Simulation summary

Al3Pd4Sc2 (space group No. 64); r2SCAN; maximum ρλ over the transport axes 21.1 ×10⁻¹⁶ Ω m²